Simulation summary

When cubic PbSe (110) covered by cubic Nb3Pt (110) is calculated with r²SCAN+rVV10 (remark: this method failed a lab check: work of separation), the interfacial work of separation is 2.56 J/m^2.

When the Pt (111)/ZrO2 (111) (baddeleyite type) interface is calculated with r²SCAN+rVV10, the equilibrium interfacial distance d0 is 1.86 angstrom.

When cubic MgAl2O4 (100) covered by cubic CaSe (100) is calculated with r²SCAN+rVV10, the smallest cross-interface atomic separation is 2.18 angstrom.

We ran r²SCAN+rVV10 with HSE06 band edges on the orthorhombic SrGd2O4 (001)/cubic CaO (100) heterojunction (remark: 4f levels left out) and found that its valence band lineup (film measured from the substrate) is -0.10 eV and its conduction band lineup (film measured from the substrate) is -0.33 eV.

When tetragonal BaS3 (001) covered by tetragonal WSi2 (001) is calculated with r²SCAN+rVV10 (remark: this method failed a lab check: work of separation), the interfacial work of separation is 1.50 J/m^2.

When tetragonal AlInP2 (112) [zincblende (110)] covered by hexagonal MoSe2 (0001) is calculated with r²SCAN+rVV10, the interfacial work of separation is 0.27 J/m^2, the smallest cross-interface atomic separation is 3.42 angstrom and the interface dipole is -0.07 eV.

When cubic ErAuSn (110) covered by monoclinic CuAl (001) is calculated with r²SCAN+rVV10, the smallest cross-interface atomic separation is 2.48 angstrom and the interface dipole is 0.36 eV.

We ran r²SCAN+rVV10 on pyrochlore Ca2Nb2O7 (110) covered by cubic Si (110) and found that its interfacial work of separation is 1.04 J/m^2, its smallest cross-interface atomic separation is 1.73 angstrom and its interface dipole is 1.16 eV.